Crystal & Symmetry & Method & Conduction-band effective mass [m_e] \\
\hline
Cl1 N3 Nd6 S4 & Pnma & r²SCAN & 1.60 \\